r²SCAN predicts that an In atom (with a share of the trapped electrons; neighbours O at 2.13, 2.25 and 2.27 Å; nearest metal Zn at 3.07 Å; 2.42 Å from the defect) at interstitial H (charge -1; as a hydroxyl; nearest metals In at 2.4 Å, Zn at 2.5 Å, Zn at 2.5 Å, In at 2.6 Å and Zn at 3.4 Å) in indium zinc oxide (amorphous, 1 In per 2 Zn) (remark: not checked against measurements; a learned potential made the glass; it may ionize in a larger cell; metals trap two of the electrons, and in HSE06 such forms are almost never as stable as charge +1; without the cell's charged background, about 0.2 eV higher per unit of positive charge; with the core hole its sign may differ) has an initial-state In 1s core-level shift (CLS) from the mean In binding energy in the defect-free film of 0.26 eV and an initial-state In 1s core-level binding energy shift relative to the same atom in the defect-free structure of -0.54 eV.